CH2C_ads → CHC_ads + H_ads on silicon-terminated TiSi2(111) with the C54 structure by r2SCAN+rVV10//rev-vdW-DF2 (remark: the same calculation in rev-vdW-DF2 missed its lab check) → activation energy from the adsorbed reactant 1.20 eV
second intermediate in the aqueous cleavage of the Si-Si bond of Si(OSiH3)(SiH3)2-SiH3 (a cluster model of silicon under its native oxide) by OH⁻, 3 further explicit waters, etchant at 1 mol/L, associative path; at this point: with the bond broken and a new group on the center by B3LYP-D4/C-PCM → Si-Si bond distance (bond to the leaving group) 3.940 Å